a-SiO2 with 4.1 F atoms/nm², etch step (*O)2SiF2 + H(g) → (*O)SiHF2 + *O• (H• breaking the Si-O back bond, from the Si side), Si–F = 1.56/1.58 Å and Si–O = 1.60/1.61 Å for one Si of the site before scission of its 1.60 Å bond, 1.45 nm² supercell
functional: HSE06-D3(BJ)//r2SCAN+rVV10
remark: not checked against measurements; one patch of a glass that a learned potential made; one site of one small amorphous model; the surface is metastable, as it has a lower form
adsorption energy before reaction (negative if bound): -0.05 eV

Ge(110) with one H bonded to every outermost Ge atom, etch step Cl2(g) → Cl (on a further Ge) + Cl (on the site's own Ge and its neighbour Ge), with the surface's Ge-Ge and Ge-Ge parted (the first reaction of Cl2 near the Ge-Ge back bond of (*Ge)(*GeH)2GeCl), 1.36 nm^2 surface supercell
functional: RPBE//r2SCAN+rVV10
remark: not checked against measurements
adsorption energy before reaction (negative if bound): 0.10 eV
reaction energy (from the separated reactants to the product): -0.17 eV

α-AlF3(01-12) with one extra AlF3 formula unit, ligand transfer F* + HI → I* + HF, which hands I to the added Al atom (originally bonded to 5 F), 1.92 nm^2 surface supercell
functional: rev-vdW-DF2//r2SCAN+rVV10
remark: not checked against measurements
adsorption energy before reaction (negative if bound): -0.70 eV
reaction energy (from the separated reactants to the separated products): 0.50 eV
reaction energy (from the separated reactants to the adsorbed products, before desorption): 0.05 eV
desorption energy of the gaseous product: 0.45 eV

4H-SiC(0001), with one H on each top Si atom, etch step (*C)3Si• + NF3(g) → (*C)3SiF + NF2(g) (the dangling bond taking F from NF3), 0.98 nm² cell
functional: rev-vdW-DF2//r2SCAN+rVV10
remark: not checked against measurements; on the hexagonally stacked one of this polytype's two terraces
adsorption energy before reaction (negative if bound): -0.14 eV
reaction energy (from the separated reactants to the separated products): -3.77 eV
reaction energy (from the separated reactants to the adsorbed products, before desorption): -3.88 eV
desorption energy of the gaseous product: 0.11 eV

hydrogen-terminated silicon (110) with one Si-H bond per top-layer atom, etch step (*Si)(*SiH)SiCl2 + HCl(g) → (*Si)SiCl3 + *SiH2 (HCl breaking the Si-Si chain bond; once the site has reacted with 1 HCl), supercell cross-section 1.25 nm²
functional: r2SCAN+rVV10
remark: not checked against measurements
adsorption energy before reaction (negative if bound): -0.25 eV

(10-14) surface of MgCl2, ligand transfer Cl* + HI → I* + HCl, which hands I to a top Mg atom (originally bonded to 5 Cl), 1.56 nm^2 surface supercell
functional: rev-vdW-DF2//r2SCAN+rVV10
remark: not checked against measurements
adsorption energy before reaction (negative if bound): -0.27 eV
reaction energy (from the separated reactants to the separated products): 0.15 eV
reaction energy (from the separated reactants to the adsorbed products, before desorption): 0.32 eV

amorphous Si3N4 with 4.3 F and 4.3 NH per nm², etch step H(g) → H (on the site's neighbour N), with none of the surface's bonds parted (the first reaction of H• near the Si-N back bond (to *NH) of (*N)2(*NH)SiF), near the site: one N that starts bonded to H at 1.01, Si at 1.69 and Si at 1.71 Å, 1.16 nm² cell
functional: HSE06-D3(BJ)//r2SCAN+rVV10 with a ωB97M-V cluster correction
remark: not checked against measurements; one patch of a glass that a learned potential made; one site of one small amorphous model; the surface is metastable, as it has a lower form
adsorption energy before reaction (negative if bound): 0.02 eV

hydroxylated α-Al2O3(0001), with 15.3 bridging OH per nm², reaction O-H* + SiF4 → O-SiF3* + HF (first ligand exchange), 1.37 nm² cell
functional: rev-vdW-DF2//r2SCAN+rVV10
remark: not checked against measurements; includes a rearrangement of the surface
adsorption energy before reaction (negative if bound): -0.77 eV

clean cation-polar (A) GaAs(111)-2×2 surface, reaction Ga(C2H5)3(g) → Ga(C2H5)2* + C2H5* (dissociative adsorption; Ga(C2H5)2 goes to the As atom and C2H5 to the Ga atom) at two bonded surface atoms (bare Ga and bare As), periodic surface cell, 1.66 nm²
functional: ωB97M-V//r2SCAN+rVV10
remark: not checked against measurements
adsorption energy before reaction (negative if bound): -1.00 eV
reaction energy (from the separated reactants to the product): -1.55 eV